Formula, Space group, Case, Functional, Result
ordered GaP0.5Sb0.5, "P3m1, no. 156", with the lattice vectors of Ga2AsSb, PBE, density of states at the Fermi level 0.071 states/eV per atom
HfN, "Fm-3m, no. 225", with the lattice vectors of TiN, PBEsol, density of states at the Fermi level 0.246 states/eV per atom; mean Fermi velocity 12.93 10⁵ m/s